Computed values

Q: What does DFT-PBEsol give for MgAg2 (No. 227)?
A: The density ρ is 7.076 g/cm3, the ⟨d_NN⟩ is 2.867 Å, the cell parameter a is 7.667 Å and the mean Ag-site bond distance (CN = 6) is 2.711 Å.

Q: What does DFT-PBEsol give for wurtzite aluminum phosphide (No. 186)?
A: The cell parameter a is 3.859 Å, the c-axis lattice parameter is 6.336 Å, the density ρ is 2.355 g/cm3 and the ⟨d_NN⟩ is 2.365 Å.
Experiment gives AlP (zincblende, F-43m) a density of 2.38 g/cm³.

Task: estimate the DFT-PBEsol result for GaMn (No. 221) (remark: not the ground state).
Answer: V/N 13.3 Å^3/atom

Q: What does DFT-PBEsol give for Mg2HgS2Se (No. 156)?
A: The V/N is 24.6 Å^3/atom.

Task: estimate the DFT-PBE result for YRu2P2 (I4/mmm) (+2% uniaxial strain along [001]).
Answer: V/N 15.9 Å^3/atom

Task: estimate the DFT-PBE result for WMn3O8 (C2/m) (remark: doubtful).
Answer: DOS within ~0.4 eV of E_F 0.302 states/eV per atom

Task: estimate the DFT-PBEsol result for MnFeNi2 (No. 65) (+2.4% biaxial (100) strain at constant perpendicular cell length).
Answer: net spin moment 0.00 μ_B/atom

Q: What does WC give for rutile (titanium dioxide) (+3% biaxial (110) strain at constant perpendicular cell length)?
A: The theoretical lowest direct band-gap energy E_dir is 1.808 eV.
As measured, unstrained TiO2 (rutile, P42/mnm) has a smallest direct gap of 3.2 eV.

Task: estimate the PBE+D3(BJ) result for LiBeN (No. 14).
Answer: theoretical band gap E_g 2.68 eV

Task: estimate the PBE+D3(BJ) result for BiGaSe2Te (R3m).
Answer: formation energy from the elements -0.31 eV/atom

Q: What does GFN1-xTB (tight binding) give for GeSi2N4 (No. 11) (biaxial ε_∥ = +2%, (001) plane)?
A: The theoretical lowest direct band-gap energy E_dir is 3.631 eV.

Q: What does PBE+D3(BJ) give for PbSnSb2 (No. 160)?
A: The density ρ is 5.902 g/cm3, the ⟨d_NN⟩ is 2.863 Å, the cell parameter a is 4.441 Å, the c-axis lattice parameter is 28.14 Å and the average first-shell bond length around the Sb site is 2.904 Å.

Q: What does LAK give for β-pyrochlore CsW2O6?
A: The DOS within ~0.4 eV of E_F is 0.497 states/eV per atom.

Task: estimate the DFT-r2SCAN result for SrPbTiSnO6 (No. 47) (under an applied pressure of 2.5 GPa).
Answer: direction-averaged hole mass m_h (harmonic mean) 0.604 mₑ

Task: estimate the DFT-PBEsol result for NaGdSSe (No. 160) (biaxial ε_∥ = -1.5%, (0001) plane).
Answer: V/N 23.5 Å^3/atom

Q: What does DFT-PBE give for InGaNAs (No. 156) (uniaxial strain ε = +2.4% along [0001])?
A: The DOS within ~0.2 eV of E_F is 0.117 states/eV per atom.